Calculated properties

| compound | space group | case | theory | remark | ΔE vs. the undeformed cell [meV per atom] |
|---|---|---|---|---|---|
| Ag2Zn5Al | Pbam, no. 55 | +3% biaxial (010) strain at constant perpendicular cell length | PBEsol | doubtful | 14.21 |